Simulation summary

Within PBE+D3(BJ), trigonal GaBP2 (space group No. 156) is found to have a conduction-band effective mass of 0.32 m₀. A two-dimensional structure of monoclinic BiSb3S3Te3 (space group No. 8) (1 layer thick) was studied in LDA, where its conduction-band effective mass equals 0.13 m₀. rhombohedral zinc cadmium chloride Zn3CdCl8 (space group No. 166) was studied in rev-vdW-DF2, where its conduction-band effective mass equals 0.35 m₀. monoclinic cesium zinc chloride Cs2ZnCl4 (space group No. 11) was studied in PBEsol, where its conduction-band effective mass equals 0.43 m₀. Within r2SCAN, SiGe5N8 (space group I-4) is found to have a conduction-band effective mass of 0.24 m₀. Within PBE, trigonal BaSr2Ti2SnO9 (space group No. 156) is found to have a conduction-band effective mass of 1.26 m₀. Within PBE+D3(BJ), tetragonal LiO4I (space group No. 88) is found to have a conduction-band effective mass of 0.47 m₀. Within LAK, orthorhombic HfGeSi2O8 (space group No. 47) is found to have a conduction-band effective mass of 0.47 m₀. rhombohedral lanthanum yttrium zirconium oxide LaY3Zr4O14 (space group No. 166) was studied in PW91, where its conduction-band effective mass equals 0.76 m₀. Within optB88-vdW, monoclinic Cd6SeS5 (space group No. 8) is found to have a conduction-band effective mass of 0.10 m₀. monoclinic Se2SiO6 (space group No. 14) was studied in LDA (remark: doubtful), where its conduction-band effective mass equals 1.16 m₀. cubic Ge3C5 (space group No. 215) was studied in PBE+SOC, where its conduction-band effective mass equals 0.34 m₀.